Simulation summary

RhLiF<sub>5</sub> (C2/c, #15) / r2SCAN meta-GGA / spacing between the uppermost valence band and the next one of like spin: 0.00 eV
Fe4ZnC (C2/c) / r2SCAN meta-GGA / V/N: 11.0 A^3/atom
Rb₂K₂ZnBi₂ (R-3m) / r2SCAN+rVV10 / K NQCC (absolute value): 0.765 MHz / highest NQR transition frequency for K: 0.382 MHz / EFG tensor eigenvalue V<sub>zz</sub> for Zn: -13.6 ×10²¹ V/m² / zinc electric field gradient (EFG) asymmetry parameter: 0.00 / Zn NQCC (absolute value): 40.2 MHz / highest NQR transition frequency for Zn: 12.1 MHz
C<sub>24</sub>H<sub>12</sub>B<sub>2</sub>N<sub>4</sub>S<sub>4</sub> (P-1, #2) / r2SCAN+rVV10 / carbon 2p occupation number per atom: 2.7 / centroid of the occupied C 2p PDOS (E<sub>VBM</sub> = 0): -5.03 eV / hydrogen 1s occupation number per atom: 0.7 / centroid of the occupied H 1s PDOS (E<sub>VBM</sub> = 0): -5.80 eV / boron 2p occupation number per atom: 2.0 / centroid of the occupied B 2p PDOS (E<sub>VBM</sub> = 0): -3.29 eV
Al<sub>3</sub>Mo<sub>12</sub>Si (Pmmm, #47) / r2SCAN meta-GGA / V/N: 15.0 A^3/atom
Cu<sub>3</sub>Pt<sub>4</sub>Ni<sub>2</sub> (C2/m, #12) / r2SCAN meta-GGA / shortest Ni–Cu bond length: 2.59 angstrom / shortest Pt–Cu bond length: 2.59 angstrom / shortest Ni–Pt bond length: 2.60 angstrom
Zr<sub>2</sub>MnNa<sub>2</sub>S<sub>6</sub> (C2/m, #12) / r2SCAN meta-GGA / E<sub>hull</sub>: 1 meV/atom / cohesive energy per atom: 4.76 eV/atom / mass density: 3.28 g/cc
Ni<sub>4</sub>YSb<sub>2</sub> (P4<sub>2</sub>/mnm, #136) / r2SCAN meta-GGA / unscreened Drude ħω_p: 2.94 eV / minimum principal-axis bare plasma energy ħω_p,min: 2.53 eV / energy of the lowest-lying plasmon: 16.48 eV / −Re(ε)/Im(ε) at a wavelength of 633 nm: 0.07 / solar absorptivity of the opaque material: 46 % / T<sub>vis</sub> of a 10 nm film: 32 %